{"compound": "Hf2ZrLiN", "space_group": "P4/mmm, No. 123", "method": "PBEsol", "bulk resistivity × MFP, basal plane [10⁻¹⁶ Ω m²]": 12.07, "ρλ figure of merit for c-axis transport [10⁻¹⁶ Ω m²]": 11.36, "isotropic Poisson ratio (VRH)": 0.260, "longitudinal sound velocity v_l (polycrystalline) [km s⁻¹]": 5.102, "transverse wave speed c_T in a polycrystalline solid [km s⁻¹]": 2.905, "θ_D from elastic constants [K]": 373.3}
{"compound": "Au2Al2SSe3", "space_group": "C2", "method": "MACE-MPA-0 (machine-learned potential)", "heat of formation [eV/atom]": -0.52}
{"compound": "NaLaVO4", "space_group": "P4/nmm, No. 129", "system": "[001] axis strained by -2.25%, remaining dimensions unchanged", "method": "TM", "remark": "not the ground state", "total magnetic moment per atom [μB per atom]": 0.14}
{"compound": "CsPbInCl6", "space_group": "P312", "method": "MS1", "mean atomic volume [Å³ per atom]": 38.0}
{"compound": "germanium", "space_group": "Cmcm, No. 63", "expt.": "Ge (phase not stated): thermal conductivity 58 W/(m K) (crystalline, natural isotopic composition)", "method": "r2SCAN", "frequency of the lowest Γ-point optical mode (negative values denote imaginary frequencies) [cm^-1]": 32.94, "isotropic average of the lattice thermal conductivity tensor at 300 K [W/(m·K)]": 23.95, "κ_l,avg (300 K, no isotope scattering) [W/(m·K)]": 26.01}
{"compound": "TiTaMo2", "space_group": "F-43m, No. 216", "method": "HSE06", "mean density of states in a window of roughly ±0.2 eV centred on E_F [states/eV per atom]": 0.924, "mean Fermi velocity ⟨v_F⟩ [10⁵ m/s]": 6.107}
{"compound": "WVTe4", "space_group": "Amm2, No. 38", "method": "r²SCAN+rVV10", "total magnetic moment per atom [μB per atom]": 0.17}
{"compound": "HfTiN2S", "space_group": "I4mm, No. 107", "system": "under biaxial strain of +1% in the (001) plane", "method": "MS0", "mean atomic volume [Å³ per atom]": 18.5}
{"compound": "Hf4BN", "space_group": "Cmmm", "method": "HISS+SOC", "mean density of states in a window of roughly ±0.2 eV centred on E_F [states/eV per atom]": 0.407}
{"compound": "CaAu2In", "space_group": "P4/mmm, No. 123", "method": "MS2", "mean atomic volume [Å³ per atom]": 21.1}
{"compound": "WPdNi4", "space_group": "F-43m, No. 216", "method": "HSE06", "frequency of the lowest Γ-point optical mode (negative values denote imaginary frequencies) [cm^-1]": 88.75}
{"compound": "AuPt3", "space_group": "Pmmm", "method": "r2SCAN", "density [g/cm3]": 20.54, "mean nearest-neighbor separation [Å]": 2.767, "length of lattice vector a [Å]": 2.819, "unit-cell parameter b [Å]": 3.991, "c lattice constant [Å]": 5.621, "avg. NN distance at the Au site (12 neighbors) [Å]": 2.831}